First-principles data

| Crystal | Functional | Remark | Total-energy difference, adatom at the base of the step minus adatom on the terrace [eV] |
|---|---|---|---|
| isolated Ru adatom at the A-type step (square microfacet) of Ru(0001), with every third edge site occupied by Si | PBEsol | functionals disagree on its spin; the added element's arrangement is assumed | -1.225 |
| isolated Hf adatom at the A-type step (square microfacet) of Rh(111) | PBEsol | - | -1.157 |